Relaxed structures from a DFT study of Fe on Al's site in Al7BN8 (Cm)

They can include metastable forms and reference structures, such as a clean host or a free molecule. Learned potentials proposed many of the starting structures, and made any amorphous part.

A periodic cell (Al41B6FeN48, charge +3, atomic moments summing to 1.8 μB), relaxed in r2SCAN with forces of up to 0.28 eV/Å left:
96
Lattice="9.7657 0 0.0055 4.8829 -9.1373 0.0027 -0.0177 0 -10.5579" pbc="T T T"
Al 9.984 -9.115 -10.546
N 8.001 -9.047 -10.482
N 12.951 -6.091 -10.541
N 8.024 -3.041 -10.549
Al 9.902 -3.046 -10.542
N 10.463 -7.58 -9.678
Al 12.32 -7.587 -9.663
Fe 7.425 -7.536 -9.714
Al 7.368 -1.549 -9.652
N 5.625 -7.619 -9.647
Al 2.509 -4.605 -9.644
N 10.381 -4.595 -9.634
N 5.517 -4.531 -9.642
Al 7.376 -4.461 -9.603
Al 2.466 -1.503 -9.582
N 5.462 -1.531 -9.636
N 10.374 -1.488 -9.618
N 8.045 -7.313 -8.165
Al 9.981 -7.564 -7.918
Al 4.954 -4.575 -7.864
Al 9.848 -4.548 -7.854
Al 9.792 -1.577 -7.855
Al 5.011 -7.638 -7.8
N 12.869 -7.527 -7.827
N 3.052 -4.719 -7.802
N 7.933 -4.353 -7.799
N 7.894 -1.642 -7.806
Al 4.959 -1.508 -7.844
N 3.011 -1.42 -7.73
N 10.396 -9.098 -7.023
N 5.559 -6.096 -7.006
N 10.63 -6.071 -7.023
B 12.256 -6.064 -6.983
Al 7.367 -5.928 -6.999
N 10.431 -3.053 -6.984
N 5.698 -3.039 -7.02
B 7.335 -3.012 -6.995
N 0.857 -0.075 -6.982
Al 7.378 -0.001 -6.992
Al 2.496 -3.126 -6.947
B 2.315 -0.436 -6.763
N 12.753 -6.102 -5.41
N 7.862 -3.048 -5.402
N 2.96 -0.078 -5.422
Al 4.88 -6.1 -5.279
N 8.031 -6.12 -5.315
Al 9.913 -6.102 -5.272
Al 5.017 -3.06 -5.257
Al 9.759 -3.058 -5.267
Al 4.885 -0.017 -5.294
N 8.001 -0.013 -5.267
N 3.137 -3.071 -5.234
Al 0.091 -0.027 -5.22
N 10.367 -7.655 -4.378
Al 12.25 -7.658 -4.381
N 5.497 -7.607 -4.379
Al 7.364 -7.604 -4.427
Al 2.493 -4.56 -4.357
N 5.513 -4.61 -4.371
Al 7.389 -4.612 -4.393
N 10.377 -4.56 -4.359
N 5.488 -1.505 -4.368
Al 7.368 -1.502 -4.37
Al 2.492 -1.616 -4.306
N 10.384 -1.566 -4.338
Al 4.944 -7.635 -2.607
Al 9.855 -7.603 -2.604
N 7.921 -7.483 -2.566
Al 9.857 -4.585 -2.583
Al 4.955 -4.545 -2.604
Al 4.978 -1.538 -2.584
Al 9.833 -1.522 -2.573
N 12.802 -7.751 -2.533
N 7.926 -4.733 -2.531
N 3.043 -4.438 -2.511
N 3.055 -1.639 -2.473
N 7.921 -1.398 -2.525
B 7.313 -6.113 -1.895
Al 7.375 -9.113 -1.751
N 5.727 -6.099 -1.782
B 7.361 -0.003 -1.754
N 5.555 -9.132 -1.723
N 10.595 -9.135 -1.749
N 10.439 -6.098 -1.723
Al 12.289 -6.099 -1.711
N 5.552 -3.053 -1.719
Al 7.387 -3.055 -1.715
B 2.455 -3.048 -1.706
N 10.599 -3.046 -1.732
N 7.877 -6.113 -0.152
N 2.987 -3.018 -0.096
N 7.9 -0.002 -0.128
Al 9.863 -6.091 -0.002
Al 5.057 -6.027 -0.033
Al 4.888 -3.033 -0.01
Al 9.781 -0.045 -0.03

A periodic cell (Al41B6FeN48, charge +2, atomic moments summing to 2.8 μB), relaxed in r2SCAN with forces of up to 0.17 eV/Å left:
96
Lattice="9.7657 0 0.0055 4.8829 -9.1373 0.0027 -0.0177 0 -10.5579" pbc="T T T"
Al 9.826 -6.122 -10.472
N 12.979 -6.124 -10.544
N 8.026 -3.084 -10.537
Al 9.909 -3.079 -10.534
N 3.119 -0.016 -10.535
Al 5.056 -0.011 -10.537
N 7.95 -6.113 -10.15
Al 12.309 -7.612 -9.652
Al 7.387 -1.564 -9.655
N 5.593 -7.659 -9.65
Fe 7.439 -7.664 -9.563
N 10.446 -7.629 -9.627
Al 2.54 -4.625 -9.647
N 10.426 -4.604 -9.619
N 5.509 -4.542 -9.635
N 5.494 -1.564 -9.644
Al 2.483 -1.539 -9.635
N 10.381 -1.523 -9.633
Al 7.37 -4.459 -9.508
Al 9.917 -7.622 -7.865
Al 4.954 -4.586 -7.853
Al 9.827 -1.572 -7.858
Al 4.971 -1.521 -7.858
N 7.95 -7.713 -7.8
Al 4.99 -7.634 -7.819
N 12.853 -7.521 -7.817
N 3.052 -4.72 -7.798
Al 9.864 -4.554 -7.845
N 7.919 -1.656 -7.808
N 3.038 -1.423 -7.795
N 7.942 -4.379 -7.729
N 5.564 -6.103 -7.01
N 10.61 -6.096 -7.017
B 12.244 -6.085 -6.992
Al 7.395 -6.037 -6.999
Al 2.509 -3.082 -6.974
N 5.711 -3.05 -7.019
N 10.442 -3.055 -6.979
B 7.355 -3.035 -6.976
N 0.839 -0.05 -7.017
N 5.547 -0.002 -7
Al 7.395 -0.017 -6.989
B 2.414 -0.185 -6.947
N 12.748 -6.108 -5.409
N 7.872 -3.032 -5.389
N 2.986 -0.047 -5.439
Al 4.877 -6.104 -5.294
N 8.026 -6.108 -5.287
Al 9.904 -6.105 -5.263
N 3.139 -3.066 -5.252
Al 5.011 -3.05 -5.268
Al 9.771 -3.057 -5.27
Al 0.114 -0.032 -5.26
Al 4.895 -0.02 -5.285
N 8.014 -0.017 -5.259
Al 7.367 -7.62 -4.465
N 10.372 -7.651 -4.36
Al 12.254 -7.662 -4.381
N 5.497 -7.611 -4.389
Al 2.491 -4.556 -4.377
N 5.501 -4.606 -4.382
Al 7.375 -4.593 -4.441
N 10.377 -4.565 -4.352
Al 2.495 -1.59 -4.359
N 10.386 -1.563 -4.35
N 5.492 -1.509 -4.359
Al 7.371 -1.499 -4.359
Al 4.929 -7.668 -2.624
Al 9.854 -7.61 -2.584
N 7.899 -7.465 -2.586
N 7.902 -4.764 -2.567
Al 9.855 -4.614 -2.578
Al 4.933 -4.541 -2.619
Al 4.962 -1.547 -2.584
Al 9.842 -1.539 -2.581
N 12.794 -7.763 -2.529
N 3.03 -4.467 -2.525
N 3.043 -1.651 -2.516
N 7.925 -1.423 -2.516
B 7.23 -6.112 -2.21
N 5.753 -6.11 -1.828
Al 7.374 -9.136 -1.733
N 10.407 -6.113 -1.666
Al 12.272 -6.117 -1.694
B 2.456 -3.07 -1.722
N 5.547 -3.067 -1.727
Al 7.378 -3.079 -1.7
N 10.587 -3.069 -1.737
N 0.665 -0.008 -1.736
N 5.702 -0.011 -1.741
B 7.354 -0.022 -1.732
N 2.999 -3.063 -0.131
N 7.91 -0.021 -0.132
Al 5.117 -6.068 -0.027
Al 4.894 -3.054 -0.012
Al 0.032 -0.059 -0.026

A periodic cell (Al104B15FeN120, charge -1, atomic moments summing to 3.7 μB), relaxed in r2SCAN with forces of up to 0.13 eV/Å left:
240
Lattice="9.7746 -9.1373 5.2844 -9.7746 -9.1373 -5.2844 4.8652 -9.1373 -10.5552" pbc="T T T"
Al 0.058 -22.854 -13.139
Al 0.058 -19.79 -13.137
N -1.853 -19.692 -13.073
Al 0.032 -16.777 -13.129
Al -4.834 -16.737 -13.126
Al 0.05 -13.704 -13.14
N -1.844 -16.943 -12.914
N 0.811 -21.324 -12.291
N 0.653 -18.286 -12.266
Al -2.392 -15.252 -12.265
N -4.237 -15.226 -12.264
N 0.806 -15.234 -12.294
B -2.431 -18.257 -12.24
N 2.97 -21.315 -10.679
N 2.967 -15.229 -10.678
N -1.914 -12.181 -10.679
N -1.917 -18.296 -10.626
Al -0.02 -18.278 -10.553
Al -4.896 -15.226 -10.552
Al -0.014 -12.184 -10.559
Al 4.874 -27.398 -10.546
N 3.109 -24.347 -10.547
Al 0.117 -21.319 -10.534
N 3.127 -18.273 -10.533
N -1.765 -15.22 -10.522
Al 0.109 -15.232 -10.539
N 3.128 -12.183 -10.537
N 5.364 -25.893 -9.619
Al 2.484 -22.869 -9.643
N 5.486 -22.81 -9.636
N 0.607 -19.774 -9.633
Al 2.486 -19.764 -9.645
N 5.484 -19.818 -9.633
N 0.604 -16.777 -9.636
Al 2.483 -16.783 -9.647
N -4.28 -16.725 -9.631
Al -2.396 -16.719 -9.639
N 5.487 -16.722 -9.633
N -4.282 -13.726 -9.633
Al -2.401 -13.733 -9.643
N 0.604 -13.682 -9.641
Al 2.485 -13.672 -9.649
N 5.486 -13.73 -9.634
N 0.607 -10.687 -9.641
Al 2.49 -10.69 -9.649
N 5.491 -10.627 -9.632
Al 4.954 -22.861 -7.858
Al 0.068 -19.81 -7.857
Al 4.952 -19.787 -7.854
Al 9.832 -19.812 -7.854
Al 4.952 -16.763 -7.855
Al 0.065 -16.74 -7.86
Al 9.834 -16.74 -7.855
Al -4.818 -13.689 -7.855
Al 0.068 -13.716 -7.862
Al 4.953 -13.691 -7.855
Al -4.822 -10.663 -7.855
Al 4.957 -10.663 -7.852
Al 0.072 -10.646 -7.862
N 3.032 -22.966 -7.797
N 7.91 -22.718 -7.794
N 7.916 -19.922 -7.795
N 3.035 -19.673 -7.8
N 3.034 -16.877 -7.802
N -1.852 -16.624 -7.793
N 7.918 -16.629 -7.796
N -1.85 -13.826 -7.797
N 7.916 -13.837 -7.792
N 3.035 -13.58 -7.806
N -6.738 -10.786 -7.815
N 3.034 -10.783 -7.803
N -1.843 -10.534 -7.806
N 3.017 -7.481 -7.78
N 0.655 -21.32 -6.991
Al 2.496 -21.321 -6.979
N 5.697 -21.322 -7.011
B 7.328 -21.326 -6.995
N 10.419 -21.325 -6.992
N 0.816 -18.274 -7.016
B 2.448 -18.276 -6.999
N 5.537 -18.274 -6.99
Al 7.378 -18.276 -6.977
N 10.581 -18.276 -7.014
N -4.065 -15.225 -7.015
B -2.434 -15.225 -6.996
N 0.654 -15.228 -6.998
Al 2.495 -15.227 -6.988
N 5.701 -15.229 -7.011
B 7.333 -15.23 -6.993
N 10.42 -15.228 -6.993
B -7.317 -12.176 -7
N -4.229 -12.176 -6.994
Al -2.389 -12.176 -6.985
N 0.819 -12.18 -7.021
B 2.45 -12.178 -7.004
N 5.536 -12.181 -6.99
Al 7.379 -12.185 -6.977
N -4.047 -9.133 -7.025
B -2.427 -9.133 -7.005
N 0.658 -9.137 -6.994
Al 2.499 -9.136 -6.978
N 5.692 -9.139 -6.993
N 2.978 -18.274 -5.406
N 12.736 -18.281 -5.405
N -1.907 -15.226 -5.399
N 7.868 -15.231 -5.395
N -6.794 -12.187 -5.402
N 2.976 -12.176 -5.411
N -1.901 -9.133 -5.402
N 2.977 -6.087 -5.391
N 3.133 -21.317 -5.255
Al 5.011 -21.317 -5.252
Al 0.127 -18.273 -5.257
Al 4.877 -18.273 -5.273
N 8.023 -18.275 -5.253
Al 9.904 -18.271 -5.251
Al -0.007 -15.227 -5.281
N 3.134 -15.228 -5.265
Al 5.011 -15.228 -5.254
Al 9.77 -15.232 -5.272
Al -4.895 -12.172 -5.278
N -1.746 -12.18 -5.261
Al 0.129 -12.177 -5.263
Al 4.877 -12.183 -5.275
N -6.577 -9.188 -5.297
Al -4.744 -9.142 -5.263
Al -0.004 -9.134 -5.279
Al 0.127 -6.09 -5.254
N 8.015 -12.189 -5.248
N 3.131 -9.134 -5.249
Al 5.01 -9.139 -5.243
N 0.609 -19.821 -4.359
Al 2.492 -19.826 -4.365
N 5.495 -19.769 -4.351
Al 7.377 -19.763 -4.363
Al -2.389 -16.784 -4.368
N 5.502 -16.776 -4.359
Al 7.382 -16.784 -4.363
N 0.61 -16.724 -4.362
Al 2.493 -16.718 -4.371
N 10.398 -16.725 -4.354
Al 12.295 -16.715 -4.36
N -4.273 -13.676 -4.363
Al -2.392 -13.667 -4.371
N 0.61 -13.726 -4.37
Al 2.491 -13.73 -4.387
N 5.5 -13.681 -4.358
Al 7.379 -13.679 -4.361
N 10.377 -13.73 -4.351
N -4.25 -10.69 -4.353
Al -2.381 -10.69 -4.367
Al -7.263 -10.602 -4.367
N 0.615 -10.632 -4.359
Al 2.497 -10.626 -4.364
N -4.272 -7.59 -4.355
Al -2.396 -7.579 -4.366
N 0.615 -7.638 -4.356
Al 2.496 -7.643 -4.361
N 0.613 -4.541 -4.354
Al 2.495 -4.533 -4.362
N 5.489 -10.692 -4.344
Al 7.372 -10.707 -4.344
Fe -7.255 -7.576 -4.315
Al 0.079 -16.757 -2.578
Al 9.855 -16.761 -2.578
Al 4.955 -16.741 -2.579
N 3.041 -13.797 -2.567
Al 0.074 -13.687 -2.588
Al 4.955 -13.717 -2.579
Al 9.842 -13.693 -2.572
Al 0.079 -10.668 -2.579
Al 4.953 -10.65 -2.569
Al 0.076 -7.599 -2.578
Al 4.957 -7.623 -2.571
Al 0.074 -4.577 -2.576
N -1.843 -16.876 -2.527
N 7.937 -16.873 -2.521
N 3.043 -16.627 -2.546
N -1.843 -13.573 -2.53
N 7.927 -13.582 -2.514
N -1.834 -10.783 -2.522
N 7.924 -10.791 -2.505
N 3.038 -10.526 -2.518
N 3.041 -7.734 -2.516
N -1.839 -7.49 -2.522
N -1.843 -4.694 -2.525
N 3.041 -4.443 -2.519
N 0.811 -15.215 -1.752
N 0.667 -18.267 -1.713
Al 2.512 -18.259 -1.691
Al -2.379 -15.224 -1.714
B 2.462 -15.192 -1.731
N 5.548 -15.231 -1.718
Al 7.385 -15.231 -1.699
N 10.59 -15.224 -1.727
B 12.221 -15.228 -1.707
B -2.425 -12.181 -1.722
N 0.665 -12.179 -1.718
Al 2.507 -12.179 -1.705
N 5.71 -12.184 -1.73
B 7.34 -12.186 -1.709
Al -2.378 -9.138 -1.704
N 0.827 -9.133 -1.734
B 2.458 -9.133 -1.715
N 5.546 -9.137 -1.71
Al 7.387 -9.137 -1.697
B -2.431 -6.094 -1.723
N 0.664 -6.088 -1.713
Al 2.505 -6.087 -1.698
Al -2.379 -3.046 -1.706
N 0.825 -3.042 -1.735
N 2.989 -15.126 -0.253
N 7.867 -12.188 -0.111
N 2.984 -9.132 -0.115
Al 0.13 -15.22 0.017
Al 4.853 -15.237 -0.003
N 8.027 -15.23 0.027
Al 0.005 -12.181 0
N 3.136 -12.17 0.025
Al 5.01 -12.19 0.025
Al 9.767 -12.183 0.009
Al 0.137 -9.133 0.024
Al 4.884 -9.139 0.006
N 8.024 -9.138 0.028
Al 0.001 -6.089 0.002
N 3.141 -6.089 0.029
Al 5.018 -6.088 0.026
Al 0.143 -3.038 0.026
Al 2.508 -13.692 0.896
N 5.496 -13.738 0.923
Al 7.375 -13.745 0.916
Al 2.5 -10.69 0.917
N 5.503 -10.638 0.922
Al 7.384 -10.629 0.917
Al 2.502 -7.579 0.917
N 5.503 -7.639 0.922
Al 2.502 -4.595 0.917
Al 9.855 -10.641 2.709
N 7.935 -10.538 2.758
B 7.349 -9.139 3.562

A periodic cell (Al104B15FeN120, charge +1, atomic moments summing to 3.7 μB), relaxed in r2SCAN with forces of up to 0.13 eV/Å left:
240
Lattice="9.7746 -9.1373 5.2844 -9.7746 -9.1373 -5.2844 4.8652 -9.1373 -10.5552" pbc="T T T"
Al 0.061 -22.857 -13.138
Al 0.065 -19.793 -13.131
N -1.858 -19.678 -13.065
N -1.875 -16.935 -13.05
Al -4.821 -16.74 -13.102
Al 0.064 -13.696 -13.14
N 0.811 -21.323 -12.292
N 0.648 -18.28 -12.269
N -4.238 -15.223 -12.268
Al -2.408 -15.211 -12.257
N 0.805 -15.231 -12.295
B -2.454 -18.329 -12.249
N 2.969 -21.322 -10.679
N -1.915 -18.286 -10.673
N 2.968 -15.227 -10.68
N -1.912 -12.186 -10.686
Al -0.012 -18.281 -10.551
Al -0.011 -12.181 -10.561
N 3.139 -24.368 -10.536
Al 0.121 -21.324 -10.534
N 3.128 -18.275 -10.534
Al -4.901 -15.225 -10.549
N -1.756 -15.239 -10.545
Al 0.124 -15.23 -10.534
N 3.132 -12.176 -10.535
N 5.522 -25.868 -9.612
Al 2.488 -22.875 -9.644
N 5.489 -22.807 -9.635
N 0.607 -19.776 -9.635
Al 2.488 -19.766 -9.644
N 5.492 -19.821 -9.637
N 0.604 -16.78 -9.639
Al 2.486 -16.784 -9.646
N -4.279 -16.727 -9.641
Al -2.399 -16.725 -9.644
N 5.488 -16.723 -9.638
N -4.275 -13.729 -9.64
Al -2.394 -13.74 -9.648
N 0.605 -13.679 -9.642
Al 2.488 -13.669 -9.648
N 5.49 -13.724 -9.636
N 0.61 -10.683 -9.641
Al 2.49 -10.689 -9.645
N 5.498 -10.619 -9.628
Al 4.946 -22.851 -7.855
Al 0.069 -19.811 -7.857
Al 4.951 -19.785 -7.859
Al 9.837 -19.808 -7.852
Al 4.95 -16.763 -7.86
Al 0.068 -16.741 -7.86
Al 9.836 -16.741 -7.854
Al -4.812 -13.691 -7.861
Al 0.07 -13.717 -7.862
Al 4.95 -13.697 -7.858
Al -4.811 -10.669 -7.865
Al 4.947 -10.679 -7.851
Al 0.071 -10.647 -7.863
N 3.035 -22.968 -7.798
N 7.92 -22.729 -7.805
N 7.918 -19.928 -7.801
N 3.035 -19.674 -7.801
N 3.033 -16.878 -7.804
N -1.849 -16.627 -7.804
N 7.918 -16.629 -7.8
N -1.848 -13.832 -7.806
N 7.919 -13.834 -7.8
N 3.033 -13.578 -7.805
N -6.73 -10.77 -7.799
N 3.035 -10.783 -7.802
N -1.847 -10.534 -7.808
N 3.043 -7.492 -7.801
N 0.656 -21.321 -6.991
Al 2.496 -21.318 -6.979
N 5.704 -21.32 -7.015
B 7.331 -21.313 -6.993
N 10.424 -21.323 -6.993
N 0.82 -18.275 -7.018
B 2.45 -18.275 -7.002
N 5.542 -18.274 -6.997
Al 7.382 -18.276 -6.982
N 10.593 -18.274 -7.008
N -4.066 -15.227 -7.019
B -2.435 -15.229 -7.002
N 0.657 -15.228 -6.999
Al 2.497 -15.228 -6.991
N 5.705 -15.23 -7.019
B 7.335 -15.232 -6.999
N 10.425 -15.23 -6.989
B -7.316 -12.174 -7
N -4.226 -12.178 -6.998
Al -2.385 -12.182 -6.988
N 0.82 -12.182 -7.021
B 2.449 -12.182 -7.002
N 5.541 -12.187 -6.993
Al 7.381 -12.198 -6.972
N -4.059 -9.132 -7.03
B -2.427 -9.136 -7.011
N 0.655 -9.136 -6.994
Al 2.494 -9.14 -6.98
N 5.699 -9.15 -7.002
N 2.98 -18.275 -5.404
N 12.764 -18.261 -5.385
N -1.906 -15.228 -5.405
N 7.863 -15.232 -5.4
N -6.786 -12.166 -5.399
N 2.978 -12.178 -5.406
N -1.913 -9.136 -5.404
N 2.976 -6.089 -5.397
N 3.136 -21.318 -5.253
Al 5.012 -21.318 -5.256
Al 0.128 -18.274 -5.261
Al 4.88 -18.275 -5.282
N 8.02 -18.275 -5.257
Al 9.895 -18.273 -5.253
Al -0.008 -15.227 -5.285
N 3.136 -15.225 -5.266
Al 5.013 -15.228 -5.263
Al 9.761 -15.228 -5.274
Al -4.884 -12.181 -5.281
N -1.747 -12.184 -5.262
Al 0.129 -12.18 -5.263
Al 4.877 -12.185 -5.278
Al -9.754 -9.137 -5.285
N -6.593 -9.124 -5.259
Al -4.703 -9.141 -5.267
Al -0.007 -9.135 -5.279
N 3.132 -9.135 -5.255
Al 0.131 -6.088 -5.257
N 8.018 -12.188 -5.249
Al 5.006 -9.142 -5.243
N 0.616 -19.818 -4.355
Al 2.496 -19.826 -4.368
N 5.498 -19.771 -4.358
Al 7.379 -19.765 -4.369
Al -2.389 -16.783 -4.372
N 5.5 -16.776 -4.365
Al 7.381 -16.785 -4.368
N 0.615 -16.725 -4.365
Al 2.494 -16.717 -4.387
N 10.383 -16.725 -4.353
Al 12.258 -16.714 -4.358
N -4.27 -13.678 -4.362
Al -2.389 -13.673 -4.373
N 0.614 -13.73 -4.368
Al 2.494 -13.733 -4.383
N 5.5 -13.682 -4.361
Al 7.381 -13.68 -4.364
N 10.384 -13.734 -4.351
N -4.265 -10.686 -4.356
Al -2.38 -10.697 -4.366
N 5.496 -10.691 -4.354
Al 7.377 -10.703 -4.353
N 0.611 -10.632 -4.362
Al 2.492 -10.627 -4.367
N -4.268 -7.586 -4.361
Al -2.371 -7.577 -4.366
N 0.61 -7.638 -4.359
Al 2.492 -7.645 -4.363
N 0.613 -4.54 -4.356
Al 2.494 -4.531 -4.361
Al -7.266 -10.622 -4.348
Fe -7.22 -7.59 -4.345
Al 0.074 -16.761 -2.591
Al 9.845 -16.762 -2.574
Al 4.965 -16.737 -2.592
Al 0.071 -13.684 -2.594
Al 4.963 -13.715 -2.587
Al 9.845 -13.694 -2.574
Al 0.079 -10.668 -2.582
Al 4.959 -10.648 -2.576
Al -4.772 -7.634 -2.581
Al 0.079 -7.599 -2.579
Al 4.96 -7.625 -2.576
Al 0.077 -4.575 -2.578
N -1.838 -16.875 -2.526
N 7.928 -16.876 -2.521
N 3.043 -16.612 -2.539
N 3.042 -13.828 -2.537
N -1.842 -13.579 -2.526
N 7.926 -13.58 -2.518
N -1.839 -10.786 -2.523
N 7.926 -10.788 -2.514
N 3.042 -10.533 -2.523
N 3.042 -7.736 -2.52
N -1.843 -7.489 -2.522
N -1.844 -4.693 -2.523
N 3.044 -4.433 -2.516
N 0.828 -15.222 -1.757
B 2.45 -15.224 -1.787
N 0.674 -18.261 -1.71
Al 2.51 -18.25 -1.717
Al -2.376 -15.228 -1.708
N 5.55 -15.228 -1.722
Al 7.395 -15.227 -1.706
N 10.597 -15.229 -1.73
B 12.225 -15.223 -1.71
B -2.424 -12.184 -1.721
N 0.664 -12.182 -1.719
Al 2.503 -12.18 -1.712
N 5.709 -12.185 -1.736
B 7.341 -12.182 -1.715
Al -2.372 -9.141 -1.703
N 0.826 -9.135 -1.738
B 2.457 -9.134 -1.721
N 5.547 -9.137 -1.714
Al 7.388 -9.138 -1.7
B -2.421 -6.09 -1.72
N 0.663 -6.087 -1.717
Al 2.504 -6.086 -1.703
Al -2.374 -3.041 -1.706
N 0.83 -3.037 -1.735
N 2.972 -15.228 -0.188
N 7.867 -12.182 -0.115
N 2.988 -9.136 -0.124
Al 0.143 -15.193 -0.001
Al 4.915 -15.233 -0.009
N 8.025 -15.225 0.023
Al 0.001 -12.172 -0.005
N 3.145 -12.19 0.015
Al 5.025 -12.181 0.021
Al 9.769 -12.18 0.01
Al 0.14 -9.135 0.021
Al 4.888 -9.137 0.003
N 8.026 -9.137 0.026
Al 0.005 -6.086 0
N 3.145 -6.087 0.021
Al 5.022 -6.09 0.024
Al 0.143 -3.038 0.022
Al 2.492 -13.653 0.924
N 5.5 -13.736 0.917
Al 7.39 -13.735 0.916
Al 2.507 -10.69 0.908
N 5.505 -10.635 0.924
Al 7.388 -10.625 0.918
Al 2.505 -7.579 0.91
N 5.506 -7.64 0.923
Al 2.505 -4.598 0.913
Al 9.856 -10.642 2.707
N 7.94 -10.528 2.764
B 7.357 -9.131 3.56
